CsCl-type PdCu, Mo substituting for Pd, 1-in-16 replacement by DFT (PBEsol) (remark: doubtful) -> net spin magnetic moment per cell 0.374 Bohr magnetons, highest spin moment of any atom 0.170 Bohr magnetons
ZnTe, Pt substituting for Zn, 1-in-16 replacement by DFT-LDA (remark: doubtful: the moment doesn't fit the electron count, so bands are partly filled on this k-mesh) -> net spin magnetic moment per cell 0.810 Bohr magnetons, highest spin moment of any atom 0.261 Bohr magnetons